compound; symmetry; system; functional; remark; net magnetic moment μ [μB per atom]; lab value
cobalt silicide Co2Si; Pnma; (0 1 0) surface, t_film = 7.4 Å; PBE; -; 0.6; -
Cs2MnHF5; I4mm; -; revPBE; -; 0.3; -
Fe2As; P4/nmm; -; PBEsol; -; 1.1; -
vanadium tungsten oxide VWO5; Pm; -; optB88-vdW; -; 0.1; -
L10 NiFe; P4/mmm; -; LDA; -; 1.7; Fe0.5Ni0.5 (alloy, Fm-3m): saturation moment per atom = 1.56 μB (single crystal, 300 K, disordered, volume magnetization)
iron boride FeB; -; slab cut parallel to the (001) plane, approximately 7 Å thick, with Al on the outermost B sites; PBE; -; 0.7; -
MnFe6 intermetallic; C2/m; (1 0 0) surface, t_film = 4.4 Å; r2SCAN; -; 2.8; -
MnFe2 intermetallic; P-3m1; (10-10) surface, t_film = 6.8 Å; PBEsol; -; 2.0; -
FeCo; -; (110) film, about 10 Å thick, with Ti for the outermost Co; r2SCAN; doubtful; 1.6; -
Pd; -; (111) film, about 9 Å thick, with Co for the outermost Pd; PBEsol; -; 1.2; -
ordered NiGe0.5Si0.5; -; slab cut parallel to the (100) plane, approximately 9 Å thick, with V on the outermost Ge sites; r2SCAN; -; 0.3; -
FeTaO4; C2/m; -; LAK; -; 0.8; -
TaMn; Cmmm; (100) surface, 11.1 Å film; r2SCAN; -; 1.0; -
NiPt intermetallic; -; slab cut parallel to the (110) plane, approx. thickness: 12 Å, orientation: {100} (parent cubic basis); LDA; -; 0.5; -
MgVF5; C2/c; -; r2SCAN; -; 0.3; -
CrBr3; R-3; sheet, 1 layer; r²SCAN+rVV10; -; 0.8; -